Task: estimate the r2SCAN meta-GGA result for MgTiPd14 (space group P4/mmm).
Answer: Fermi-level DOS projected onto Ti 3d orbitals (per eV per Ti atom) 0.39 and Fermi-level DOS projected onto Pd 4d orbitals (per eV per Pd atom) 0.91

Task: estimate the r2SCAN meta-GGA result for Ca3MgZn4 (space group P4/mmm, no. 123).
Answer: V_zz at the Mg nucleus -0.10 ×10²¹ V/m², η_Q(Mg) 0.00, magnitude of C_Q(Mg) 0.458 MHz and highest NQR transition frequency for Mg 0.137 MHz

Task: estimate the r2SCAN meta-GGA result for NiPd2Al3 (space group P4/mmm, no. 123).
Answer: magnitude of C_Q(Pd) 19.1 MHz and highest NQR transition frequency for Pd 5.73 MHz

Q: What does r2SCAN meta-GGA give for YCu2Zn2 (space group I4/mmm, no. 139)?
A: The mean net atomic charge of Y from Bader analysis is 1.74 e, the mean net atomic charge of Cu from Bader analysis is -0.75 e and the mean net atomic charge of Zn from Bader analysis is -0.12 e.

Task: estimate the r2SCAN+rVV10 result for PrLuSe3 (space group Cmcm, no. 63) (remark: 4f levels left out).
Answer: E_hull 0.0 meV atom⁻¹ and ρ 7.06 g/cm³

Task: estimate the r2SCAN+rVV10 result for HNO3 (space group P21/c, no. 14).
Answer: N 2p orbital occupancy per atom 1.9, centroid of the occupied N 2p PDOS (E_VBM = 0) -7.43 eV, H 1s orbital occupancy per atom 0.4, centroid of the occupied H 1s PDOS (E_VBM = 0) -8.56 eV, O 2p orbital occupancy per atom 4.4 and centroid of the occupied O 2p PDOS (E_VBM = 0) -3.11 eV

Task: estimate the r2SCAN meta-GGA result for CoIr4Al5 (space group P4/mmm, no. 123).
Answer: density of states at the Fermi level with spin-orbit coupling 0.16 per eV per atom and atomisation energy per atom including spin-orbit effects 5.74 eV/atom

Task: estimate the r2SCAN meta-GGA result for VWMo3 (space group Cmcm).
Answer: unscreened Drude plasma energy 6.47 eV, minimum unscreened plasma energy over polarizations 6.21 eV, energy of the lowest-lying plasmon 11.03 eV, −ε′/ε″ (633 nm) 0.03, α_s (opaque sample) 35 % and luminous transmittance of a 10 nm thick film 15 %

Q: What does r2SCAN meta-GGA give for YIn(PO4)2 (space group I-4m2, no. 119)?
A: The m_e* in the ab plane is 0.49 m_0 and the electron effective mass along the c axis is 0.71 m_0.

Task: estimate the r2SCAN meta-GGA result for FeCoIr2 (space group I-4m2).
Answer: Fermi-level DOS projected onto Fe 3d orbitals (per eV per Fe atom) 0.47, Fermi-level DOS projected onto Co 3d orbitals (per eV per Co atom) 1.35 and Fermi-level DOS projected onto Ir 5d orbitals (per eV per Ir atom) 0.74

Q: What does r2SCAN+rVV10 give for C17H9ClO3 (space group P-1, no. 2)?
A: The Bader volume averaged over C sites is 10.0 Å3, the Bader volume averaged over H sites is 6.5 Å3, the Bader volume averaged over O sites is 16.7 Å3 and the Bader volume averaged over Cl sites is 30.6 Å3.

Q: What does r2SCAN meta-GGA give for Sc3Mg2Co (space group Cmmm, no. 65)?
A: The C11 is 104 GPa, the C12 is 29.6 GPa, the C13 is 29.9 GPa, the C22 is 81.5 GPa, the C23 is 37.2 GPa and the C33 is 76.1 GPa.

Task: estimate the r2SCAN meta-GGA result for Sc4Rh2Cu (space group R-3m).
Answer: wavelength of the reflectance dip 440 nm and R_min at the reflectivity dip 36 %

Q: What does r2SCAN meta-GGA give for CaZr(AsO4)2 (space group C2/m)?
A: The V_zz at the Ca nucleus is -3.99 ×10²¹ V/m², the η_Q(Ca) is 0.82, the magnitude of C_Q(Ca) is 3.93 MHz, the highest NQR transition frequency for Ca is 0.782 MHz, the V_zz at the Zr nucleus is -8.62 ×10²¹ V/m² and the η_Q(Zr) is 0.35.

Q: What does r2SCAN meta-GGA give for Ti3MoIn2 (space group Cmmm, no. 65)?
A: The interband contribution to ε_2 at 0.5 eV is 47, the interband contribution to ε_2 at 0.75 eV is 38, the interband contribution to ε_2 at 1 eV is 28, the interband contribution to ε_2 at 1.25 eV is 26, the interband contribution to ε_2 at 1.5 eV is 26 and the interband contribution to ε_2 at 2 eV is 28.

Task: estimate the r2SCAN+rVV10 result for BaAg2SiSe3S (space group P1, no. 1).
Answer: mean net atomic charge of Ag from Bader analysis 0.32 e, mean net atomic charge of Ba from Bader analysis 1.50 e, mean net atomic charge of Si from Bader analysis 2.36 e, mean net atomic charge of Se from Bader analysis -1.08 e and mean net atomic charge of S from Bader analysis -1.25 e